Calculated properties

Si(100)(2×1) with two Cl atoms per dimer (one on each Si), etch step (*Ge)2(*GeCl)SiCl + HCl(g) → (*Ge)(*GeCl)SiCl2 + *GeH (HCl breaking the Si-Ge back bond; Ge in place of three of the site's Si neighbours), computational cell spanning 1.18 nm² in the surface plane
functional: r2SCAN+rVV10
remark: this method missed its lab check on barriers; a higher saddle may lie on the way
activation barrier (from the adsorbed state): 1.75 eV
transition-state energy (relative to the separated reactants): 1.56 eV
reverse barrier: 1.34 eV
overall barrier (largest rise from any state to a later one): 1.75 eV

SiOCH model surface of methylated a-SiO2 (2.8 Si-CH3/nm², 1.4 OH/nm²), reaction SiMe3(NHSiMe3) → hmds* + H* (by N-H scission, opening one of the surface's Si-O bonds; SiMe3(NHSiMe3) = hexamethyldisilazane), cell footprint 1.45 nm²
functional: rev-vdW-DF2//r2SCAN+rVV10
remark: r2SCAN+rVV10 missed its lab check on barriers; a higher saddle may lie on the way; one patch of a glass that a learned potential made; the saddle may be that of another motion; the slab may have a lower form
activation barrier (from the adsorbed state): 2.04 eV
transition-state energy (relative to the separated reactants): 1.09 eV